Computed values

rev-vdW-DF2 predicts that Sb_2 cluster on the clean α-Al$_2$O$_3$(0001) surface (lowest-energy geometry found, no chemical reaction with the support) (remark: the same calculation in r2SCAN+rVV10 missed its lab check; the flat form isn't level) has an E$_b$/n relative to isolated adatoms (positive = attractive) of 1.06 eV, a binding energy of one atom to the rest of the adsorbed cluster, relative to an isolated adatom (positive if bound) of 2.11 eV and an average energy per atom needed to remove all atoms of the cluster from the surface to vacuum as free atoms of 2.29 eV. rev-vdW-DF2 predicts that the band of the antisymmetric Si-O stretch of OH bonded to Si (mixed with the motion of the slab's own bonds; one mode per cell) on a-SiO$_2$ with OSi(CH3)3 and OH surface densities of 2.1 and 2.1 nm⁻² (1.5 nm² surface cell) (remark: not checked against measurements; one small patch, and a learned potential made the glass) has an infrared intensity per cell for polarization perpendicular to the surface of 4.7 km/mol. HSE06 ΔSCF on r2SCAN geometries predicts that an O atom (neighbours Zn at 1.92 Å (which has 5 O), In at 2.04 Å (6 O), In at 2.09 Å (6 O); 3.72 Å from the defect) at interstitial H (charge -1; as H on metal; nearest metals Zn at 1.7 Å, Zn at 1.8 Å, In at 2.6 Å, In at 2.9 Å and Ga at 3.0 Å) in amorphous indium gallium zinc oxide with an atomic ratio of In:Ga:Zn = 5:1:6 (remark: not checked against measurements; a learned potential made the glass; usually not the lowest form at this charge; without the cell's charged background, about 0.2 eV higher per unit of positive charge) has an O 1s core-level binding energy shift relative to the O average in the defect-free film of -0.30 eV. rev-vdW-DF2 gives I incorporated at one Si lattice site in the surface plane of CoSi$_2$(110) with mixed Co–Si termination (relaxed I position: off-site) (remark: this method missed its lab check on pure metals) a substitutional formation energy E$_f$ (μ_I from gaseous HI minus 1/2 H$_2$, μ_Si from bulk solid Si) of -0.53 eV and an E$_{seg}$ (vs. equivalent site 3.8 Å deep, negative when this site is preferred) of -3.91 eV. PBE0-D3(BJ) predicts that the gas-phase reaction GaMe2(NiPr2) → GaHMe2 + iPrN=CMe2 (remark: not checked against measurements) has a reaction enthalpy at 298 K of 116.6 kJ/mol and an entropy change of the reaction at 298 K and 1 bar of 194 J/(mol K). DFT-HSE06 predicts that Sn-doped tetragonal HfO$_2$ (P42/nmc) with 3.12% of the cation sites substituted (zero stress, one Hf$_{31}$SnO$_{64}$ special quasirandom structure (SQS)) (remark: not checked against measurements) has an average ion-clamped dielectric constant ε$_∞$ of 4.45. transition-state theory with Eckart tunneling on ωB97M-V//ωB97X-D3(BJ) gives the gas-phase ligand exchange NbCl5 + AlH3 → NbHCl4 + AlH2Cl (remark: not checked against measurements; in ωB97M-V at 300 °C it's limited by collisions, so only an upper bound; overstated, as the saddle lies below the reactants) a base-10 logarithm of the high-pressure-limit probability of reaction per collision at 100 °C of 0.0, a base-10 logarithm of the high-pressure-limit probability of reaction per collision at 200 °C of 0.0, a base-10 logarithm of the high-pressure-limit probability of reaction per collision at 300 °C of 0.0 and a base-10 logarithm of the high-pressure-limit probability of reaction per collision at 400 °C of 0.0. PBE0-D3(BJ)/SMD//B3LYP-D4 gives the aqueous cleavage of the Sn-O bond of Sn(OH)3-OZn(OH)(H2O)2 (a cluster model of an oxide of In, Ga, Zn or Sn, such as IGZO or ITO) by H3PO4 (3 added explicit waters, c(etchant) = 1 mol/L, via initial addition of the new group to the metal) (remark: this method missed its lab check; the change with temperature is unreliable; the metal has fewer neighbors than in many solids, so may react far more easily than its film; the metal may hold too few waters; ωB97M-V's barriers on metals are below measured ones; forms with a further bridge, which can be much lower, were left out) a log10 of the per-bond transition state theory rate in s⁻¹ at 80 °C in 1 M etchant of 4.8 and a log10 of the per-bond transition state theory rate in s⁻¹ at 160 °C in 1 M etchant of 6.0. r2SCAN+rVV10 gives the reaction Br* + H* → HBr(g) (recombinative desorption) at the two atoms of one dimer (Ge-Br and Ge-H) on otherwise Cl-covered Si(001)-2×1 (2.36 nm² cell) (remark: so low a frequency is only rough) a saddle-point imaginary-mode frequency (lower bound) of 60 cm-1. harmonic transition-state theory on RPBE//rev-vdW-DF2 gives the reaction Al(iPr-amd)(C2H5)2* → Al(iPr-amd)(C2H5)* + C2H5* on Al-terminated θ-CuAl2(001) (iPr-amd: N,N'-diisopropylacetamidinate) (remark: the reactant is unbound in this method, so this means little) a log10 of the forward rate constant in s⁻¹ at 200 °C of 4.2, a log10 of the forward rate constant in s⁻¹ at 300 °C of 5.7 and a log10 of the forward rate constant in s⁻¹ at 400 °C of 6.7. PBE0-D3(BJ)/SMD//B3LYP-D4 predicts that the hydrolysis of the Si-H bond of Si(GeH$_3$)$_2$(SiH$_3$)-H (SiGe cluster model) in water (microsolvated by 3 additional waters, in pure water, associative channel) (remark: this method missed its lab check) has a Gibbs energy of activation at 25 °C taken as the largest increase from the reactants or any preceding minimum of 128.5 kJ/mol and a log10 of the reaction rate per bond in 1/s from the Eyring equation for pure water at 25 °C of -9.7. DFT-r2SCAN gives an O atom (bonded to 1 In and 2 Ga; 2.76 Å from the defect) at interstitial H (charge +1; as a hydroxyl; nearest metals Ga at 2.4 Å, Ga at 2.5 Å, In at 2.5 Å, In at 2.6 Å and Zn at 3.3 Å) in non-crystalline InGaZnO$_4$ (remark: not checked against measurements; a learned potential made the glass; without the cell's charged background, about 0.2 eV higher per unit of positive charge; with the core hole its sign may differ) an initial-state O 1s core-level binding energy shift relative to the O average in the defect-free film of 0.35 eV and a change in the atom's initial-state O 1s binding energy on introducing the defect of 0.10 eV. ωB97M-V//r2SCAN+rVV10 gives SiH$_2$Cl$_2$ adsorbed on Cl-terminated Ge(100)-(2×1) with one Cl per dimer atom (adsorbed without dissociation, 0.78/nm²) (remark: not checked against measurements) a binding energy to the surface (negative if bound) of -0.30 eV. r2SCAN-D4/SMD//B3LYP-D4 with no outer waters gives the aqueous equilibrium [MoF3(H2O)3] + F⁻ ⇌ [MoF4(H2O)2]⁻ + H2O (remark: the same calculation in ωB97M-V/SMD missed its lab check; the method's mean absolute error on like measurements is 8.8 log units) a log10 of the association constant at 25 °C of 14.3. ωB97X-D3(BJ) predicts that gaseous NiF2⁺ (quartet, cation of: nickel difluoride) has a harmonic vibrational frequency of mode 1 of 4 (ascending order) of 120 cm-1, a harmonic vibrational frequency of mode 2 of 4 (ascending order) of 124 cm-1, a harmonic vibrational frequency of mode 3 of 4 (ascending order) of 744 cm-1 and a harmonic vibrational frequency of mode 4 of 4 (ascending order) of 924 cm-1. DFT-r2SCAN gives the (10$\bar{1}$0) inversion domain boundary with the IDB* structure in CdS (P6$_3$mc, #186) (laterally displaced from the ideal geometry, in-plane biaxial strain ε = −2%, periodic faults 30 Å apart) (remark: not checked against measurements; a shift away from the gap comes only from the repetition) a theoretical band-gap shrinkage of -0.003 eV, a valence band maximum relative to that of the perfect crystal of 0.008 eV and a CBM shift relative to the perfect crystal of 0.011 eV.